First-principles data

in-plane S_Se + V_Se pair in a suspended 2H-WSe2 monolayer
functional: rev-vdW-DF2
remark: such values missed their lab check
(0/1−) charge transition level above the VBM: 1.48 eV
(0/1−) charge transition level below the CBM: 0.12 eV
charge-state transition energy E(0/-1) on the absolute vacuum scale: -3.83 eV

HCN* → CH* + N* on Al/Ru-terminated RuAl(110)
functional: RPBE//rev-vdW-DF2
activation energy from the adsorbed reactant: 1.46 eV
transition-state energy relative to the gas-phase reactant: -0.02 eV

reduced-density amorphous InGaZnO4 (ρ = 5.24 g cm⁻³), Ga atom (bonded to 5 O; 3.66 Å from the defect) at an O vacancy holding one H (charge -1; as H on metal; the missing O was bonded to 2 In and 1 Zn; nearest metals In at 1.5 Å, In at 1.8 Å, Zn at 2.1 Å, Ga at 3.3 Å and Zn at 3.5 Å)
functional: r²SCAN
remark: not checked against measurements; a learned potential made the glass; it may ionize in a larger cell; metals trap two of the electrons, and in HSE06 such forms are almost never as stable as charge +1; without the cell's charged background, about 0.2 eV higher per unit of positive charge; with the core hole its sign may differ
initial-state Ga 1s core-level shift (CLS) from the mean Ga binding energy in the defect-free film: -0.49 eV
Ga 1s BE shift (initial state only, same atom, defective minus pristine): 0.08 eV

CH adsorbed on the Ru/Si-terminated (110) facet of RuSi with CsCl-type structure at an Si precoverage of 14.4 per nm², 0.97 nm² cell
functional: rev-vdW-DF2
remark: this method missed its lab check on clean surfaces; the surface itself rearranges; an adsorbed state may be short-lived
ΔEf [CH4(g)/H2(g) reference]: 0.51 eV
adsorption energy penalty vs. the clean surface (positive = weaker binding): -1.04 eV

gaseous CoCp(PF3)⁺, quartet, cation of: (cyclopentadienyl)(trifluorophosphine)cobalt
functional: PBE0-D3(BJ)//ωB97X-D3(BJ)
remark: the doublet is spin-contaminated, so the true gap may differ much; a ground state's spin is unsure
Eel(doublet) − Eel(quartet): 0.27 eV

beta-silicon nitride, Ir_i, charge +2, spin 1/2, about Ci symmetry, nucleus: Si with 4 N at 1.72 to 1.81 Å, 3.45 Å from the atom with the most spin, mean of 2 alike
functional: DD-PBE0 on HSE06 geometries
remark: the isotropic part lacks core polarization
isotropic ²⁹Si hyperfine parameter A_iso: 1.71 MHz
anisotropic part b of the silicon-29 hyperfine interaction (where A∥ = a + 2b): -0.29 MHz

non-crystalline In-Ga oxide of metal composition In:Ga = 1:1, Ga atom (bonded to 6 O; to 5 O without the defect; 2.32 Å from the defect) at interstitial H (charge -1; as a hydroxyl; nearest metals Ga at 2.3 Å, In at 2.6 Å, In at 2.7 Å, Ga at 2.7 Å and Ga at 2.7 Å)
functional: r²SCAN
remark: such values missed their lab check; a learned potential made the glass; metals trap two of the electrons, and in HSE06 such forms are almost never as stable as charge +1; includes a lasting rearrangement of the glass; the sign means little, as η is near 1
⁷¹Ga C_Q: 12.4 MHz
quadrupolar asymmetry parameter ηQ: 0.94

ZnTe:Sb (F-43m, [Sb] = 1.1×10²¹ cm⁻³, 6.25% of the Te sublattice), periodic array of neutral dopants, at the undoped r2SCAN+rVV10 lattice, no spin-orbit coupling
functional: TASK on r²SCAN geometries
remark: the same calculation in HSE06 missed its lab check
blue shift of the absorption edge: 0.264 eV

Ce_Mg-doped MgZnO2 (Pmc21) at 12.5% site fraction, 2.6×10²¹ Ce/cm³, ordered alloy, periodic array of neutral dopants, at the undoped r2SCAN lattice, no spin-orbit coupling
functional: TASK on r²SCAN geometries
remark: not checked against measurements; the Fermi level is uncertain
Fermi level position with respect to the conduction band edge (EF − Ec): 1.295 eV

reaction NiCp2* → Ni(Cp)* + (Cp)* on Ni/Si-terminated NiSi(111) precovered with 2.6 H per nm², 1.54 nm² cell
functional: RPBE//rev-vdW-DF2
remark: any barrier to entering the layer is left out; DFT didn't follow the whole path
transition-state energy relative to the gas-phase reactant: 1.31 eV

V_N defect in the interface region of Si3N4 on GaN(1-100), 1.3 Å into the amorphous Si3N4 from interface 2, at a site bonded to 3 Si
functional: HSE
remark: one site in one model; the defect moves or rebonds away from this site; this method missed its lab check
isotropic HFCC (29Si) of the atom with the largest spin population, charge state +2: -1047.7 MHz

non-crystalline In-Zn oxide of metal composition In:Zn = 1:5, O atom (neighbours Zn at 1.94 Å (which has 3 O), Zn at 2.01 Å (4 O), Zn at 2.01 Å (5 O), Zn at 2.04 Å (4 O); 3.33 Å from the defect) at interstitial H (charge -1; as H on metal; nearest metals Zn at 1.7 Å, Zn at 1.7 Å, Zn at 2.6 Å, In at 2.6 Å and In at 3.3 Å)
functional: HSE06 on r²SCAN geometries
remark: such values missed their lab check; a learned potential made the glass; usually not the lowest form at this charge
oxygen-17 quadrupolar coupling C_Q: 2.69 MHz
quadrupolar asymmetry parameter ηQ: 0.51

ordered AlSb0.75As0.25 [P-43m], Cl_As, an ordered alloy
functional: HSE
remark: spin-orbit coupling matters here, and is left out
(2+/0) charge transition level above the VBM: 0.85 eV
(2+/0) charge transition level below the CBM: 0.58 eV

interstitial H near the SiO2 interfaces with the +c and −c polar faces of 4H-SiC (interface model 3), 1.4 Å into the amorphous SiO2 from interface 1, the Si face, (0001), of 4H-SiC against SiO2, bonded to 1 C at charge +1, bonded to 1 C at charge -1, Fermi level at the VBM of 4H-SiC, against H2 molecules
functional: HISS
remark: one site in one model; not checked against measurements
defect formation energy in charge state -1: 2.82 eV

Ti at the Σ11 (332)[1-10] symmetric tilt grain boundary in fcc Al, substituting on the most compressed Al site, one solute atom per 1.12 nm²
functional: r²SCAN
remark: this method missed its lab check; may depend on the cell's size
segregation energy ΔE_seg from a bulk Al substitutional site (negative if bound): -0.05 eV

amorphous InGaZnO_x (In/Ga/Zn molar ratio 10/1/1), In atom (bonded to 6 O; 3.75 Å from the defect) at an O vacancy holding one H (charge +1; as H on metal; the missing O was bonded to 2 Ga and 1 Zn; nearest metals Ga at 1.8 Å, Zn at 1.9 Å, Ga at 2.8 Å, Ga at 3.2 Å and In at 3.5 Å)
functional: LAK on r²SCAN geometries
remark: such values missed their lab check, which had only other elements; a learned potential made the glass; the sign means little, as η is near 1
¹¹⁵In C_Q: -98 MHz